| compound | case | theory | remark | harmonic wavenumber [cm-1] |
|---|---|---|---|---|
| low-cristobalite SiO2(101) (single-silanol coverage: 4.9 nm⁻²) | band of the Si-O stretch of OH bonded to Hf and Si (one mode per cell) at the reacting site before the step O-HfCl3* + N2H4 → O-HfCl2(NHNH2)* + HCl (earlier: HfCl4 binds at O-H and loses Cl as HCl), 1.6 nm² cell | rev-vdW-DF2 | such values missed their lab check in r2SCAN+rVV10; less sure, as it couples to atoms that were held | 799 |